Calculated properties

We ran r²SCAN on InSiS<sub>3</sub> (R-3, no. 148) and found that its formation enthalpy is -0.73 eV/atom.

When GaCaBaF<sub>7</sub> (P2/c, no. 13) is calculated with HSE06, the calculated E<sub>gap</sub> is 8.53 eV.

When Cu<sub>6</sub>CeSi<sub>2</sub> (P4/mmm, no. 123) is calculated with r²SCAN, the volumetric mass density is 7.49 g/cm3, the signed distance to the hull of all other phases (positive above) is 49 meV per atom, the cohesive energy of the solid is 4.37 eV/atom and the density of states at the Fermi energy is 0.51 per eV per atom.

When Zn<sub>2</sub>GeSiN<sub>4</sub>(001) surface (P2<sub>1</sub>, no. 4) is calculated with HSE06, as a correction to r²SCAN+rVV10, the HSE06 ionization potential is 7.00 eV and the HSE06 electron affinity is 2.80 eV.

When orthorhombic ZnSb(111) surface (Pbca, no. 61) is calculated with r²SCAN+rVV10, the surface energy is 0.55 J m-2.

When VNi<sub>8</sub>Zn<sub>7</sub>O<sub>16</sub> (R-3m, no. 166) is calculated with r²SCAN+U, the shear modulus is 87 GPa and the Young modulus is 228 GPa.

We ran r²SCAN on CsCl-type MgSc and found that its shear modulus is 32 GPa and its Young modulus is 79 GPa.

We ran r²SCAN on FeV<sub>20</sub>Si<sub>4</sub>C<sub>7</sub>(010) surface (Cmm2, no. 35) and found that its workfunction is 4.68 eV.

We ran QSGW with the vertex on Hf<sub>2</sub>CN<sub>4</sub> (P-3m1, no. 164) and found that its QP energy gap at the vertex-corrected QSGW level is 4.23 eV and its minimum direct band gap from QSGW with vertex corrections is 4.41 eV.

We ran r²SCAN+rVV10 on ErAsSe (Pnma, no. 62) and found that its formation enthalpy is -1.68 eV/atom.

When BiAlCdTe(11-20) surface (R3m, no. 160) is calculated with r²SCAN+rVV10, the surface energy is 0.45 J m-2.

We ran r²SCAN on URh3B (Pm-3m) and found that its largest local moment is 2.08 Bohr magnetons, its magnetization is 0.33 T, its spin polarization ratio at the Fermi energy (absolute value) is 94 % and its energy advantage of parallel spin alignment over the best alternative arrangement is 50 meV per magnetic atom.

We ran r²SCAN+rVV10 on ZnLi<sub>2</sub>Ge<sub>3</sub> (P3m1, no. 156) and found that its volumetric mass density is 4.89 g/cm3, its signed distance to the hull of all other phases (positive above) is 30 meV per atom, its cohesive energy of the solid is 3.07 eV/atom and its density of states at the Fermi energy is 0.16 per eV per atom.

We ran r²SCAN+rVV10 on Ti6C5 (C2/m) and found that its shear modulus is 175 GPa and its Young modulus is 415 GPa.

We ran r²SCAN+rVV10 on ordered MgTe<sub>0.75</sub>S<sub>0.25</sub> (I-42m, no. 121) and found that its volumetric mass density is 3.51 g/cm3, its signed distance to the hull of all other phases (positive above) is 37 meV per atom and its cohesive energy of the solid is 3.39 eV/atom.

We ran r²SCAN+rVV10 on GaRhSc<sub>2</sub> (P4/mmm, no. 123) and found that its average volume per atom is 17.5 Å³ per atom.